hexagonal La2O3, carbon dopant on an oxygen site, net spin 1 μB at charge +1 and 2 μB at charge 0, in a metastable form at charge 0 / DFT-r2SCAN (remark: one charge is never the lowest (negative U)) / generalized coordinate change ΔQ, charge states +1/0 4.34 amu^½ Å / largest atomic displacement between the +1 and 0 charge states 0.34 Å
α-cristobalite SiO2(101) slab bearing 4.9 single silanols (≡Si-OH) per square nanometer of surface, band of the antisymmetric C-H stretch of CH3 bonded to Si (4 modes per cell) at the reacting site after the step O-H* + SiMe3(NC4H8) → O-SiMe2(NC4H8)* + CH4, 1.6 nm² cell / rev-vdW-DF2 (remark: the product may have lower forms) / mean internuclear distance r of the bonds taking part in the stretch 1.103 Å
initially clean Ir(100) after adsorption of 13.6 F atoms per nm², reaction HF(g) → F(surface) + 1/2 H2(g), 1.18 nm² cell / RPBE//r²SCAN+rVV10 (remark: r2SCAN+rVV10 missed its lab check) / mean reaction energy between zero coverage and this coverage 0.52 eV
amorphous indium gallium zinc oxide with an atomic ratio of In:Ga:Zn = 2:1:3, O atom (neighbours Ga at 1.86 Å (which has 4 O), Zn at 1.89 Å (4 O), Zn at 2.02 Å (4 O); 3.76 Å from the defect) at an O vacancy holding one H (charge -1; as H on metal; the missing O was bonded to 2 In and 1 Ga; nearest metals Ga at 2.0 Å, In at 2.4 Å, In at 2.4 Å, Zn at 3.1 Å and Ga at 3.1 Å) / HSE06 on r²SCAN geometries (remark: such values missed their lab check; a learned potential made the glass; it may ionize in a larger cell; metals trap two of the electrons, and in HSE06 such forms are almost never as stable as charge +1; includes a lasting rearrangement of the glass; the sign means little, as η is near 1) / ¹⁷O NMR quadrupolar coupling parameter C_Q 3.07 MHz / EFG asymmetry parameter η 0.97
substitutional Sc at a lattice site 4.0 Å below the ferromagnetic Ni(111) surface / r²SCAN+rVV10 on rescaled rev-vdW-DF2 geometries (remark: the same calculation in rev-vdW-DF2 missed its lab check on pure metals) / Sc-on-Ni substitutional formation energy E_form with chemical potentials from the elemental solids (Ni ferromagnetic) -0.60 eV
aqueous Si–Ge oxidation reaction between H2O2 and the Si(GeH3)(SiH3)(OH)–GeH3 molecular cluster model of SiGe, 3 further explicit waters, etchant at 1 mol/L, multistep oxidation / LC-ωPBE-D3(BJ)/SMD//B3LYP-D4 (remark: this method missed its lab check; in ωB97M-V/SMD it lies below a neighboring minimum, so is no barrier from that side) / ΔG‡(TS1) vs. separated reactants (Si–O formation + H transfer, 25 °C) 76.1 kJ/mol
Mo_i (within the layer) in free-standing single-layer MoSi2N4 / r²SCAN+rVV10 (remark: the same atoms are lower as another defect; not checked against measurements) / E_form (neutral, bcc Mo reference) 8.46 eV
sapphire (Al2O3), yttrium–carbon complex (Y_Al–C_Al), charge 0, spin 1/2, about C1 symmetry, nucleus: O with 1 C at 1.39 Å and 3 Al at 1.99 to 2.20 Å, 1.39 Å from the atom with the most spin / DD-PBE0 on HSE06 geometries / Fermi contact hyperfine coupling a_iso of ¹⁷O -16.8 MHz / anisotropic part b of the ¹⁷O hyperfine interaction (A∥ = a_iso + 2b) -13.9 MHz / C_Q(¹⁷O) -9.16 MHz / Voronoi atomic spin population ρ 0.067 electrons